First-principles data

Si–N bond cleavage by aqueous HF2⁻ in the silicon nitride cluster model SiF3-NHSiF3, 1 M etchant, 3 more waters treated explicitly, associative channel / PBE0-D3(BJ)/SMD//B3LYP-D4 (remark: this method missed its lab check; the change with temperature is unreliable; ωB97M-V's Si-N barriers are far below those from measured etch rates) / log₁₀(k_TST/s⁻¹) per bond (80 °C, [etchant] = 1 M) 6.5
TiO2:Mg,Sb (rutile, 4 Mg_Ti + 8 Sb_Ti in 12 f.u.), lowest-energy configuration found, relaxed to zero stress, space group P42/mnm / r2SCAN+rVV10 (remark: not checked against measurements) / O-projected weight of the valence band edge 1 / O-projected weight of the conduction band edge 0.50 / Sb-projected weight of the conduction band edge 0.46
F-43m GaP containing 7.7×10²⁰ cm⁻³ of Ge_P defects (3.12% of P sites), neutral dopants in a periodic supercell, undoped r2SCAN lattice parameters, without SOC / TASK on r2SCAN geometries (remark: not checked against measurements) / Ec(L) − E_CBM in the undoped host 0.232 eV / doping-induced shift of the L valley relative to the conduction band edge 0.002 eV / Γ-valley offset from the conduction band edge in the undoped material 0.797 eV / shift of the Γ-point conduction band valley relative to EC after doping 0.042 eV
wurtzite zinc oxide, Mn dopant on a Zn site (Mn_Zn), charge 0, spin 5/2, about C3v symmetry, nucleus: Zn with 4 O at 1.97 to 1.98 Å, 3.23 Å from the atom with the most spin, mean of 9 alike / DD-PBE0 on HSE06 geometries / ⁶⁷Zn quadrupolar coupling constant CQ 2.07 MHz / Voronoi spin population of the atom 0.004 electrons
near-interfacial O_i defect in an a-Al2O3/a-InGaZnO4 stack, depth 6.0 Å in amorphous InGaZnO4 measured from interface 2, 2 O bonds in the +2 charge state, 1 Ga + 3 In + 1 Zn bonds in the -2 charge state / HSE (remark: one site in one model; a metastable level; the glass itself may hold the carrier; the defect moves or rebonds away from this site; this method missed its lab check) / Et − Ev (0/-1), a-InGaZnO4 2.28 eV / separation between the amorphous InGaZnO4 conduction-band edge and the 0/-1 trap level, EC − Et 0.34 eV / Et − Ev (0/-1), a-Al2O3 2.21 eV / separation between the amorphous Al2O3 conduction-band edge and the 0/-1 trap level, EC − Et 3.22 eV
Mo3Al (space group Pm-3n), Ga migration by the vacancy mechanism, starting from Ga on Mo's site and a vacancy of Mo, whose lowest pair has Ga moved to Al's site / r²SCAN (remark: not checked against measurements; an upper bound; activation energies built on it missed their lab check) / migration energy for three-dimensional diffusion 3.33 eV / highest saddle-point energy for solute jumps, relative to the most stable solute–vacancy pair 2.08 eV
alpha-aluminum oxide, Hg dopant on an Al site (Hg_Al), charge 0, spin 1/2, about C1 symmetry, nucleus: O with 3 Al at 1.87 to 2.02 Å and 1 Hg at 2.20 Å, with the most spin / PBEsol on HSE06 geometries / ¹⁷O A_iso -41.2 MHz / axial component of the ¹⁷O hyperfine tensor, (A∥ − A_iso)/2 -36.1 MHz / ¹⁷O quadrupolar coupling constant CQ -3.80 MHz / Voronoi spin population of the atom 0.219 electrons
diamond cubic silicon, Sn–S complex (Sn_Si–S_Si), charge +1, spin 1/2, about C3v symmetry, nucleus: Sn with 3 Si at 2.53 Å and 1 S at 2.65 Å, part of the defect, 4.03 Å from the atom with the most spin / DD-PBE0 on HSE06 geometries (remark: probably depends on the cell's size; the isotropic part lacks core polarization) / isotropic ¹¹⁹Sn hyperfine coupling constant A_iso -7.54 MHz / anisotropic part (A∥ − a)/2 of the ¹¹⁹Sn hyperfine interaction -53.1 MHz